## Co4LaCa in #216, neutral lanthanum-on-calcium antisite defect (La_Ca), 24-atom cell, chemical potentials of the pure elements
r²SCAN results
defect formation energy: -0.50 eV